Simulation summary

[DFT (PBEsol)] Ni2TaPO7 (space group Cm) (remark: not the ground state): volume per atom = 12 Å3/atom
[r2SCAN meta-GGA] Pb5GeTe6 (space group C2/m): volume per atom = 34 Å3/atom
[PET-OMAD-S (machine-learned potential)] Ca2AuP (space group R3m) (remark: without LO-TO splitting): highest phonon wavenumber at q = 0 (without LO–TO splitting) = 263 cm^-1
[HSEsol] CuRuCo4Ni4 (space group P2/m): DOS near E_F (about ±0.4 eV) = 0.374 states/eV per atom, near-E_F spin polarization = -43.01 %, maximum site-projected spin moment = 2.159 μ_B, RuCo2Ni2–CuCo2Ni2 mixing energy (R-3m endmembers as reference) = -27.63 meV/atom